Calculated properties

When GeSi6C7 in I-4m2 is calculated with PET-OMAD-S (machine-learned potential), the C44 is 213.8 GPa, the Poisson's ratio ν_H in the Hill approximation is 0.183, the empirically estimated Vickers hardness is 25.22 GPa, the v_L (polycrystal) is 10.86 km/s, the polycrystalline shear wave velocity is 6.761 km/s and the Debye temperature from elastic constants is 1011 K.
When As3 Sn1 in Pmm2 is calculated with HSE, the V/N is 23 Å³/atom.
We ran SOGGA on S6 Se2 Sn1 W3 in P3m1 and found that its density of states within about 0.4 eV of the Fermi energy is 0.079 states/eV per atom.
When Tl2CdZnF6 in P4/mmm (+1.2% biaxial strain in the (001) plane) is calculated with DD-RSH-CAM+SOC, the calculated band-gap energy is 6.4 eV.
When In1 Pd1 in P63/mmc is calculated with r²SCAN-L, the density of states within about 0.2 eV of the Fermi energy is 0.352 states/eV per atom and the mean Fermi speed is 9.256 10⁵ m/s.
When Ag3CeBi2 in P-3m1 is calculated with PET-OMat-S (machine-learned potential), the V/N is 25 Å³/atom.
When Nb1 S3 Te1 W1 in P3m1 is calculated with HSE06+D3(BJ), the calculated band-gap energy is 0.0 eV.
We ran HSE on Cu1 Ge1 Zn2 in Pmm2 and found that its E_form is 0.1 eV per atom.